DFT results

At the r²SCAN+rVV10 level, Ti(NMe2)4 adsorbed on bare Cu(100) (coverage 0.99 per nm², intact) shows a d_min(Ti_ads-Cu_surf) of 2.75 Å, a d_min(N_ads-Cu_surf) of 2.10 Å, a largest adsorption-induced change in Ti-N bond length of 0.113 Å and a largest adsorption-induced change in C-N bond length of 0.026 Å.